DFT results

An O atom (neighbours Ga at 1.86 Å (which has 4 O), Zn at 1.98 Å (4 O), Zn at 2.24 Å (4 O), In at 2.25 Å (5 O); 2.43 Å from the defect) at an O vacancy (charge +2; the missing O was bonded to 2 In, 1 Ga and 1 Zn; nearest metals Ga at 2.1 Å, In at 2.4 Å, Zn at 2.6 Å, In at 2.8 Å and Zn at 3.2 Å) in amorphous InGaZnO4 was studied in LAK ΔSCF on r²SCAN geometries (remark: not checked against measurements; a learned potential made the glass; includes a lasting rearrangement of the glass; without the cell's charged background, about 0.2 eV higher per unit of positive charge), where its oxygen 1s core-level binding energy minus its mean value in the film without defects equals 0.66 eV.